K$_2$NpBr$_4$Cl$_2$ [C2/m] by r²SCAN+rVV10 → net magnetic moment μ 0.00 μ_B/atom
Ba$_2$Au$_7$Sn [P$\bar{4}$m2] by DFT (r2SCAN) → formation energy per atom -0.53 eV per atom